First-principles data

When HgCdSSe (No. 156) is calculated with PET-OMat-S (machine-learned potential), the G$_{H}$ is 15.58 GPa, the E$_{VRH}$ is 42.02 GPa, the elastic stiffness coefficient c$_{11}$ is 67.83 GPa, the elastic stiffness coefficient c$_{12}$ is 38.41 GPa, the elastic stiffness coefficient c$_{13}$ is 31.03 GPa and the elastic stiffness coefficient c$_{33}$ is 78.96 GPa. When TiPtS$_{2}$Se$_{2}$ (No. 164) (lattice parameters set to TiSnS$_{2}$Se$_{2}$ values) is calculated with rVV10, the G$_{H}$ is 13.80 GPa, the E$_{VRH}$ is 33.41 GPa, the elastic stiffness coefficient c$_{11}$ is 98.79 GPa, the elastic stiffness coefficient c$_{12}$ is 25.56 GPa, the elastic stiffness coefficient c$_{13}$ is 5.81 GPa and the elastic stiffness coefficient c$_{33}$ is 7.48 GPa. When NaBe$_{4}$As$_{2}$P (No. 12) is calculated with SevenNet-0 (machine-learned potential), the G$_{H}$ is 23.64 GPa, the E$_{VRH}$ is 62.12 GPa, the ν (Hill average) is 0.314, the polycrystalline longitudinal elastic wave velocity v$_{l}$ is 5.155 km/s, the shear sound speed (polycrystalline) is 2.684 km/s and the Debye characteristic temperature from elastic data is 361.2 K. When the Ir-Zn compound Ir$_{7}$Zn (No. 225) is calculated with SevenNet-0 (machine-learned potential), the G$_{H}$ is 62.32 GPa, the E$_{VRH}$ is 174.6 GPa, the elastic stiffness coefficient c$_{11}$ is 344.9 GPa, the elastic stiffness coefficient c$_{12}$ is 266.5 GPa, the elastic stiffness coefficient c$_{44}$ is 85.04 GPa and the ν (Hill average) is 0.401.